barium calcium telluride Ba4CaTe5 in R-3m, No. 166, (11-20) facet, 7.2 Å slab / DFT-HSE06 / calculated VBM–CBM gap 1.7 eV
Zr8Ga4B3C in R-3m, No. 166 / DFT-HSE06 / calculated VBM–CBM gap 0.0 eV